First-principles data

VRuNiGa intermetallic in I-4m2, (100) slab, 3.8 Å film by r²SCAN+rVV10 -> DOS within ~0.2 eV of EF 0.667 states/eV per atom
Pb4SnSe4Te(010) surface in Cm, 4.3 Å film by HSE06 -> surface energy 0.16 J m-2
V4Mo intermetallic, (0001) slab, about 9 Å thick ({111} on the underlying cubic axes) by HSEsol -> WF 3.75 eV
Co4Pt3 intermetallic in I4/mmm by MACE-MPA-0 (machine-learned potential) -> GH 105.6 GPa, E_VRH 276.4 GPa, elastic constant C11 427.8 GPa, elastic constant C12 109.5 GPa, elastic constant C13 189.6 GPa, elastic constant C33 330.3 GPa